DFT-PBEsol run on Cu₂HgPbS₂Te₂ (space group Fmm2) finished: calculated bandgap energy = 0.00 eV
DFT-HSE06 run on Hg₂Cd₂Se₂TeS (space group P1) finished: calculated bandgap energy = 0.72 eV
DFT (LDA) run on La₂PdPt (space group Amm2) finished: calculated bandgap energy = 0.00 eV
DD-r2SCANH run on Ba₄AsBr₄Cl (space group Immm) finished: calculated bandgap energy = 3.25 eV
BLYP run on Lu₂BiAsO₈ (space group C2), lattice fixed to that of Lu₂BiSbO₈ finished: calculated bandgap energy = 1.27 eV
DFT-HSE06 run on Na₃VS₂Se₂ (space group Cmm2) finished: calculated bandgap energy = 2.76 eV
DFT-HSE06 run on calcium orthostannate (space group Pbam), under 6 GPa pressure finished: calculated bandgap energy = 4.74 eV [experiment: Ca2SnO4 (Pbam) at ambient pressure: band gap = 5.05 eV]
TASK run on cooperite (platinum monosulfide), +1% [100] uniaxial strain finished: calculated bandgap energy = 0.97 eV [experiment: unstrained PtS (P42/mmc): optical gap = 0.8 eV (298 K)]
HISS+SOC run on MgPt₂Al (space group I4/mmm) finished: calculated bandgap energy = 0.00 eV
MN12-SX run on BeZnGe₂As₄ (space group I4̄), +1% uniaxial deformation along [110], cell otherwise fixed finished: calculated bandgap energy = 0.94 eV
DFT-HSE06 run on La₃Zn₂Ge (space group P4/mmm) finished: calculated bandgap energy = 0.00 eV
DFT-HSE06 run on ZrRuIrAl (space group Imm2) finished: calculated bandgap energy = 0.70 eV